First-principles data

At the MACE-MPA-0 (machine-learned potential) level, orthorhombic Ni2AlAs (space group No. 26) shows an energy of formation of -0.39 eV/atom.